Computed values

MgO (Fm-3m), F on O's site next to interstitial H, charge +1, spin 1/2, about C3v symmetry, nucleus: Mg with 1 H at 2.00 Å and 6 O at 2.08 to 2.16 Å, 2.0 Å from the atom with the most spin by DD-PBE0 on HSE06 geometries (remark: this charge is never the stable one) => quadrupole coupling eQVzz/h of ²⁵Mg 0.55 MHz, net spin on the atom (in its Voronoi cell) -0.006 electrons